{"compound": "the gas-phase ion-pair formation e⁻ + GeMe3(StBu) → GeMe3⁺ + StBu⁻ + e⁻", "method": "PBE0-D3(BJ)//ωB97X-D3(BJ)", "remark": "not checked against measurements", "0 K thermochemical threshold energy [eV]": 7.67}
{"compound": "gas-phase ion-pair formation e⁻ + Mo(tBu)F5 → Mo(tBu)F4⁺ (as loosely held pieces) + F⁻ + e⁻", "method": "PBE0-D3(BJ)//ωB97X-D3(BJ)", "remark": "not checked against measurements", "0 K thermochemical threshold energy [eV]": 7.98}
{"compound": "gas-phase dissociative ionization e⁻ + AlMe(NEtMe) → AlMe⁺ + NEtMe + 2 e⁻", "method": "ωB97M-V//ωB97X-D3(BJ)", "remark": "not checked against measurements", "0 K thermochemical threshold energy [eV]": 9.91}
{"compound": "gas-phase dissociative ionization e⁻ + PCl2(OEt) → PCl(OEt)⁺ + Cl + 2 e⁻", "method": "ωB97M-V//ωB97X-D3(BJ)", "remark": "not checked against measurements", "0 K thermochemical threshold energy [eV]": 10.88}
{"compound": "reaction MnI(CO)₂(g) + e⁻ → Mn(CO)₂⁺(g) + I(g) + 2e⁻", "method": "PBE0-D3(BJ)//ωB97X-D3(BJ)", "remark": "not checked against measurements", "0 K thermochemical threshold energy [eV]": 9.60}
{"compound": "gas-phase dissociative ionization e⁻ + AlH2(nPr) → AlH(nPr) + H⁺ + 2 e⁻", "method": "PBE0-D3(BJ)//ωB97X-D3(BJ)", "remark": "not checked against measurements", "0 K thermochemical threshold energy [eV]": 17.01}
{"compound": "gas-phase dissociative electron attachment e⁻ + As(SiMe3)Cl2 → As(SiMe3)Cl + Cl⁻", "method": "r2SCAN-D4//ωB97X-D3(BJ)", "remark": "not checked against measurements", "0 K thermochemical threshold energy [eV]": -0.33}
{"compound": "gas-phase DEA pathway of Sb(CF₃)₂ with Sb(CF₃)⁻ as the ionic fragment and CF₃ as the neutral fragment", "method": "B2GP-PLYP-D3(BJ)//ωB97X-D3(BJ)", "remark": "not checked against measurements", "0 K thermochemical threshold energy [eV]": 0.31}
{"compound": "gas-phase dissociative ionization e⁻ + Al(C5Me5)Me2 → AlMe2 + C5Me5⁺ + 2 e⁻", "method": "B2GP-PLYP-D3(BJ)//ωB97X-D3(BJ)", "remark": "not checked against measurements", "0 K thermochemical threshold energy [eV]": 10.00}
{"compound": "the gas-phase dissociative electron attachment e⁻ + HfEt → Hf + C2H5⁻", "method": "PBE0-D3(BJ)//ωB97X-D3(BJ)", "remark": "not checked against measurements; an atom's spin-orbit lowering may be too small", "0 K thermochemical threshold energy [eV]": 3.09}
{"compound": "gas-phase ion-pair formation e⁻ + HfCp2Cl → HfCpCl⁺ + Cp⁻ + e⁻", "method": "B2GP-PLYP-D3(BJ)//ωB97X-D3(BJ)", "remark": "not checked against measurements", "0 K thermochemical threshold energy [eV]": 9.38}
{"compound": "electron-impact ion-pair formation from gas-phase SnFI₃ giving SnFI₂⁺ and I⁻", "method": "PBE0-D3(BJ)//ωB97X-D3(BJ)", "remark": "not checked against measurements", "0 K thermochemical threshold energy [eV]": 7.56}
{"compound": "the gas-phase ion-pair formation e⁻ + SnBr3I → SnBr2I⁺ + Br⁻ + e⁻", "method": "ωB97M-V//ωB97X-D3(BJ)", "remark": "not checked against measurements", "0 K thermochemical threshold energy [eV]": 7.69}
{"compound": "gas-phase dissociative ionization e⁻ + IrCp(CO)(CNMe) → IrCp(CNMe) + CO⁺ + 2 e⁻", "system": "CNMe: methyl isocyanide", "method": "r2SCAN-D4//ωB97X-D3(BJ)", "remark": "not checked against measurements; a ground state's spin is unsure", "0 K thermochemical threshold energy [eV]": 17.00}
{"compound": "process TiF₂(OH)(g) + e⁻ → TiF(OH)(g) + F⁺(g) + 2e⁻", "method": "PBE0-D3(BJ)//ωB97X-D3(BJ)", "remark": "not checked against measurements", "0 K thermochemical threshold energy [eV]": 23.66}
{"compound": "the gas-phase ion-pair formation e⁻ + Ta(tBu)Cl4 → TaCl4⁻ + tBu⁺ + e⁻", "method": "B2GP-PLYP-D3(BJ)//ωB97X-D3(BJ)", "remark": "not checked against measurements; a ground state's spin is unsure", "0 K thermochemical threshold energy [eV]": 7.05}